| Compound | Symmetry | Case | Theory | Nearest-neighbor distance averaged over all atoms [Å] | Film thickness measured between the outermost atomic centers [Å] | Shortest nearest-neighbor distance [Å] |
|---|---|---|---|---|---|---|
| FNbO3Rb2 | No. 107 | (100) surface plane, 4.0 Å thick film | HSE06 | 2.160 | 2.930 | 1.775 |
| Ge2LaNi | No. 62 | (010) surface plane, 10.5 Å thick film | r2SCAN | 2.526 | 8.606 | 2.328 |